clean Ru(0001) surface, one impact of a neutral 75 eV Ar atom, impact along the surface normal, target point offset 0.1 Å from the highest Ru, initial lateral distances 0.10 Å to top Ru and 1.48 Å to subsurface Ru (2.0 Å deep), substrate temperature 0 K, at the time of maximum force on the incident particle by r2SCAN molecular dynamics (remark: one trajectory, not a mean) → force F exerted on the projectile 215.8 eV/Å, distance between the projectile and the nearest Ru atom 1.20 Å, projectile depth d below the host's uppermost atom (d < 0 above it) -1.11 Å, kinetic energy of the projectile 6.58 eV
α-cristobalite SiO2(101) at a coverage of 4.9 Cl/nm², one impact of a neutral 25 eV Ar atom, normal incidence aimed 1.52 Å from Cl and 1.48 Å from Si, these being 1.5 Å above and 0.5 Å below the top respectively, slab at 0 K, at F_max on the projectile by r2SCAN molecular dynamics (remark: one trajectory, not a mean) → force F exerted on the projectile 14.7 eV/Å, distance between the projectile and the nearest Cl atom 1.95 Å, projectile depth d below the host's uppermost atom (d < 0 above it) -2.33 Å, kinetic energy of the projectile 16.11 eV
pristine amorphous Al2O3 surface, one impact of a neutral 35 eV Ar atom, incident along the normal, aimed at a point 0.1 Å from the highest Al atom, on a line that passes 0.10 Å from Al 0.5 Å below the top and 1.69 Å from O at the top, slab at 0 K, at the moment of the greatest force on the projectile by r2SCAN molecular dynamics (remark: one trajectory, not a mean; a learned potential made the glass) → force F exerted on the projectile 67.9 eV/Å, distance between the projectile and the nearest Al atom 1.40 Å, projectile depth d below the host's uppermost atom (d < 0 above it) -0.76 Å, kinetic energy of the projectile 10.44 eV
F-covered W(110) (14.2 F nm⁻², added to the bare surface), one impact of a neutral 15 eV Ar atom, impinging along the normal 0.1 Å from the top atom (F), path 0.08 Å from F raised 1.6 Å above the top and 1.37 Å from W at the top, 0 K substrate, snapshot at maximum force on the projectile by r2SCAN molecular dynamics (remark: one trajectory, not a mean) → force F exerted on the projectile 19.9 eV/Å, distance between the projectile and the nearest F atom 1.67 Å, projectile depth d below the host's uppermost atom (d < 0 above it) -2.99 Å, kinetic energy of the projectile 5.64 eV
Si(111) bearing one H on each top Si atom, 5.2 per nm² of these then exchanged for Cl, one impact of a neutral 50 eV Ar atom, normal incidence aimed 1.16 Å from Cl and 1.16 Å from Si, these being 2.0 Å above and 0.1 Å below the top respectively, slab at 0 K, at F_max on the projectile by r2SCAN molecular dynamics (remark: one trajectory, not a mean) → force F exerted on the projectile 33.6 eV/Å, distance between the projectile and the nearest Cl atom 1.62 Å, kinetic energy of the projectile 32.79 eV
β-Si3N4(0001) with 6.0 NH2 and 6.0 NH per nm², after 6.0 exchanges per nm² of NH2 for F, one impact of a neutral 25 eV Ar atom, incident along the normal, on a line that passes 0.14 Å from H 0.7 Å above the top and 0.53 Å from N 0.2 Å below the top, slab at 0 K, at the moment of the greatest force on the projectile by r2SCAN molecular dynamics (remark: one trajectory, not a mean) → force F exerted on the projectile 17.8 eV/Å, distance between the projectile and the nearest H atom 1.56 Å, projectile depth d below the host's uppermost atom (d < 0 above it) -1.04 Å